Crystal, Space group, System, Theory, Result
CuNa2AsS4, No. 121, using the Na2CuSbS4 cell parameters, PET-OMat-S (machine-learned potential), lowest optical phonon at the zone centre (negative if imaginary) 72.82 cm⁻¹
Ru2YLaGe2Si4, No. 38, -, HSE06 hybrid DFT, volume 17.9 Å³ per atom